Computed values

the gas-phase abstraction Al(C2H5)3 + CH3 → Al(C2H4)(C2H5)2 + CH4 by transition-state theory with Eckart tunneling on PBE0-D3(BJ)//ωB97X-D3(BJ) => log10 k at 100 °C (high-pressure limit, k in cm³ molecule⁻¹ s⁻¹) -16.6, log10 k at 200 °C (high-pressure limit, k in cm³ molecule⁻¹ s⁻¹) -15.9, log10 k at 300 °C (high-pressure limit, k in cm³ molecule⁻¹ s⁻¹) -15.4, log10 k at 400 °C (high-pressure limit, k in cm³ molecule⁻¹ s⁻¹) -15.0
gas-phase oxidative-addition pathway from Mo(CO)5 + CH3OH to MoH(CH3O)(CO)5 by transition-state theory with Eckart tunneling on r²SCAN-D4//ωB97X-D3(BJ) (remark: the same calculation in ωB97M-V missed its lab check on rates; may be far slower at low pressure) => log10 k at 100 °C (high-pressure limit, k in cm³ molecule⁻¹ s⁻¹) -25.9, log10 k at 200 °C (high-pressure limit, k in cm³ molecule⁻¹ s⁻¹) -23.4, log10 k at 300 °C (high-pressure limit, k in cm³ molecule⁻¹ s⁻¹) -21.7, log10 k at 400 °C (high-pressure limit, k in cm³ molecule⁻¹ s⁻¹) -20.4